Calculated properties

With GGA-PBEsol, we obtain for the band of the Si-H stretch of SiH bonded to Ge and two Si (one mode per cell) at the reacting site after the step SiH2Cl2(g) → SiHCl2* + H* (at two bonded surface atoms (bare Ge and bare Ge)) on H/Si(110) (H-capped everywhere but the reacting site) (supercell cross-section 1.3 nm²) (remark: the product may have lower forms) a bond length averaged over the stretching bonds of 1.506 Å. Calculations on the band of the antisymmetric Si-C stretch of CH3 bonded to Si (mixed with the rock of CH3 bonded to Si; 2 modes per cell) at the reacting site after the step O-H* + SiMe3(NMe2) → O-SiMe3* + HNMe2 on hydroxylated α-Al2O3(0001), with 15.3 bridging OH per nm² (1.4 nm² cell) with rev-vdW-DF2 (remark: the product may have lower forms) yield a bond length averaged over the stretching bonds of 1.890 Å. With rev-vdW-DF2, we obtain for the band of the antisymmetric N-C stretch of CH3 bonded to N (mixed with the rock of CH3 bonded to N; one mode per cell) at the reacting site after the step O-H* + O-Hf(C5H5)(NMe2)2* → (O)2Hf(C5H5)(NMe2)* + HNMe2 (earlier: HfCp(NMe2)3 binds at O-H and loses NMe2 as HNMe2) on a-SiO2 (4.1 OH/nm²) (supercell cross-section 1.5 nm²) (remark: one small patch, and a learned potential made the glass; the product may have lower forms) a bond length averaged over the stretching bonds of 1.470 Å. With GGA-PBEsol, we obtain for the band of the symmetric Ru-F stretch of F bonded to three Ru (one mode per cell) at the reacting site after the step MoF6 → MoF5* + F* on bare Ru(0001) (1.0 nm² cell) (remark: the product may have lower forms) a bond length averaged over the stretching bonds of 2.234 Å. Calculations on the band of the N-C stretch of CH3 bonded to N (mixed with the N-C stretch of CH2 bonded to C and N; skeletal bend at Hf bonded to five N; the highest in wavenumber of 3 such; one mode per cell) at the reacting site after the step N-H* + Hf(NEtMe)4 → N-Hf(NEtMe)3* + HNEtMe on AlN(10-10) with all Al on-top sites singly occupied by NH2 and all N on-top sites by H (supercell cross-section 0.9 nm²) with rev-vdW-DF2 (remark: the product may have lower forms) yield a bond length averaged over the stretching bonds of 1.457 Å. With rev-vdW-DF2, we obtain for the band of the Si-H stretch of SiH bonded to three N (9 modes per cell) on β-Si3N4(0001) with 6.0 Si-H and 6.0 NH per nm² (supercell cross-section 1.5 nm²) a bond length averaged over the stretching bonds of 1.490 Å. Calculations on the band of the Ge-H stretch of GeH bonded to three Ge (one mode per cell) at the reacting site before the step PH3(g) → PH2* + H* (at two bonded surface atoms (bare Ge and bare Ge)) on H/Ge(110) (H-capped everywhere but the reacting site) (supercell cross-section 1.4 nm²) with GGA-PBEsol yield a bond length averaged over the stretching bonds of 1.558 Å. Calculations on the band of the antisymmetric C-H stretch of CH2 bonded to C and Zn (one mode per cell) at the reacting site after the step O-H* + ZnEt2 → O-ZnEt* + C2H6 on hydroxylated monoclinic HfO2(-111) slab carrying 2.3 bridging and 2.3 terminal OH groups per square nanometer (supercell cross-section 1.3 nm²) with rev-vdW-DF2 (remark: the product may have lower forms) yield a bond length averaged over the stretching bonds of 1.103 Å.